Calculated properties

tetragonal HfMgPtZn (P4₂/mmc, tetragonal) by HSE → density of electronic states g(E) within roughly 0.2 eV on either side of the Fermi level 0.313 states/eV per atom
TlGa2 (I4/mmm) by OFR2 → enthalpy of formation 0.1 eV/atom
Ga5Al3P8 (Amm2), -1% uniaxial strain along [001] by MACE-MPA-0 (machine-learned potential) → elastic strain energy 0.487 meV per atom, tension-positive uniaxial stress -0.737 GPa
tetragonal bismuth oxyiodide (P4/nmm, tetragonal) by r2SCAN+D3(BJ) → Hill shear modulus 21.58 GPa, aggregate Young's modulus Y (VRH) 53.69 GPa, elastic stiffness coefficient c11 108.3 GPa, elastic stiffness coefficient c12 41.90 GPa, elastic stiffness coefficient c13 15.34 GPa
tetragonal Nb₄PdPt₅ (P4/mmm, tetragonal) by MS1 (remark: doubtful: it includes the strain energy of another functional's geometry) → enthalpy of formation -0.7 eV/atom
tetragonal ordered Mg₀.₅Hg₀.₅GeP₂ (I4̄, tetragonal) by PBEsol+D3 → calculated direct gap Eg,dir 1.125 eV
cubic OSn₃Zr (Pm3̄m, cubic) by r²SCAN → density of electronic states g(E) within roughly 0.2 eV on either side of the Fermi level 0.417 states/eV per atom, Hill shear modulus 28.83 GPa, aggregate Young's modulus Y (VRH) 78.43 GPa, elastic stiffness coefficient c11 130.2 GPa, elastic stiffness coefficient c12 75.46 GPa, elastic stiffness coefficient c44 29.86 GPa
tetragonal GeMn₂Se₄ (I4̄2m, tetragonal) by HSE12s → calculated direct gap Eg,dir 2.409 eV, reciprocal of the direction-averaged inverse hole effective mass 0.606 m0, largest single-site spin moment (m_max) 4.445 μ_B
Ir7Ge2Si2 (P3m1), on the lattice of Ni7Ge2Si2 by GGA-PBEsol → density of electronic states g(E) within roughly 0.4 eV on either side of the Fermi level 0.410 states/eV per atom
triclinic ordered BeSn₀.₅Ge₀.₅P₀.₅As₁.₅ (P1, triclinic), constrained to the Be₂SnPbPAs₃ lattice by HSE → average nearest-neighbor distance ⟨dNN⟩ 2.336 Å, ⟨d⟩ from the Ge site to its 4 NNs 2.475 Å
tetragonal CCl₆Sr₆Te (P4/mmm, tetragonal) by GGA-PBEsol → reflectance at 589 nm 12.97 %, real refractive index (589 nm) 1.973, extinction coefficient κ (λ = 589 nm) 0.478, real refractive index (193 nm) 2.014, extinction coefficient κ (λ = 193 nm) 0.949
LuGaF6 (R-3) by r²SCAN → bulk modulus B 19 GPa